DFT results

With ωB97M-V//ωB97X-D3(BJ), we obtain for the gas-phase reaction of the precursor Rh(hfac)(CO) with the co-reactant CH4, giving RhH(hfac)(CH3)(CO) by oxidative addition (hfac: hexafluoroacetylacetonate) (remark: this method missed its lab check on activation energies) a transition-state enthalpy at 298 K (relative to the separated reactants, singlet path, step 2 of 2) of -23.6 kJ/mol.
Calculations on the gas-phase ligand exchange Ni(CH2CHCH2)Cp + Al(C2H5)3 → Ni(C2H5)Cp + Al(CH2CHCH2)(C2H5)2 with PW6B95-D3(BJ)//ωB97X-D3(BJ) (remark: not checked against measurements; spin-contaminated) yield a transition-state enthalpy at 298 K (relative to the separated reactants, singlet path, step 2 of 2) of 67.2 kJ/mol.
With PBE0-D3(BJ)//ωB97X-D3(BJ), we obtain for the gas-phase ligand exchange Ru(CH2CHCH2)2(cod) + AlCl3 → Ru(CH2CHCH2)(cod)Cl + Al(CH2CHCH2)Cl2 (cod: 1,5-cyclooctadiene) (remark: not checked against measurements) a transition-state enthalpy at 298 K (relative to the separated reactants, singlet path, step 1 of 2) of 3.8 kJ/mol.
Calculations on Ru(dmbd)(CO)2(g) + PH3(g) → RuH(dmbd)(PH2)(CO)2(g) (oxidative addition) (dmbd: 2,3-dimethylbutadiene) with PW6B95-D3(BJ)//ωB97X-D3(BJ) (remark: the same calculation in ωB97M-V missed its lab check on activation energies; a lower saddle may exist) yield a transition-state enthalpy at 298 K (relative to the separated reactants, singlet path, step 2 of 2) of -34.8 kJ/mol.
Calculations on the homogeneous gas reaction in which VOCl3 and Al(C2H5)3 swap ligands to yield VO(C2H5)Cl2 and Al(C2H5)2Cl with r2SCAN-D4//ωB97X-D3(BJ) (remark: not checked against measurements; a lower saddle may exist; one step's saddle wasn't found in DFT) yield a transition-state enthalpy at 298 K (relative to the separated reactants, singlet path, step 1 of 2) of -35.1 kJ/mol.
With PW6B95-D3(BJ)//ωB97X-D3(BJ), we obtain for the homogeneous gas reaction in which Pt(CH2CHCH2)2 and Si2H6 swap ligands to yield PtH(CH2CHCH2) and CH2CHCH2SiH2SiH3 (remark: not checked against measurements; a lower saddle may exist) a transition-state enthalpy at 298 K (relative to the separated reactants, singlet path, step 1 of 2) of 19.4 kJ/mol.
With PW6B95-D3(BJ)//ωB97X-D3(BJ), we obtain for the gas-phase ligand exchange BBr3 + BCl3 → BBr2Cl + BBrCl2 (remark: not checked against measurements) a transition-state enthalpy at 298 K (relative to the separated reactants, singlet path, step 2 of 2) of 60.1 kJ/mol.
With r2SCAN-D4//ωB97X-D3(BJ), we obtain for the gas-phase protolysis Mo((CH3)3CN)2Cl2 + N2H4 → Mo((CH3)3CN)2(NH2NH)Cl + HCl (remark: the same calculation in ωB97M-V missed its lab check on activation energies) a transition-state enthalpy at 298 K (relative to the separated reactants, singlet path, step 2 of 2) of 20.3 kJ/mol.